DFT results

When the (0001) surface of Sm2Mg2Zn15 (R-3m) is calculated with PET-MAD, the adsorption energy of whole N2 by a learned potential, which relaxed the structures is -0.37 eV.
When the (110) surface of MnCo3Al2 (P4/mmm) is calculated with PET-MAD, the adsorption energy of whole N2 by a learned potential, which relaxed the structures is -1.08 eV.
We ran PET-MAD on the (010) face of orthorhombic Mn2Co3Al (Cmmm) and found that its adsorption energy of whole N2 by a learned potential, which relaxed the structures is -1.65 eV.